First-principles data

Calculations on a vacancy of N next to interstitial H in wurtzite GaN in P63mc (charge 0, Cs symmetry, local vibrational mode: the 3rd highest of 3, a bend or wag of H across its bonds to Ga and Ga) with RPBE at r2SCAN's lattice yield a harmonic frequency of 760 1/cm. With RPBE at r2SCAN's lattice, we obtain for the Vac(Hf)–Si(Hf) center in monoclinic HfO2 in P21/c (charge -4, C1 symmetry, local vibrational mode: the 2nd highest of 3, mainly a stretch of O-Si) (remark: its lab check passed, but had no case like this) a harmonic frequency of 1006 1/cm.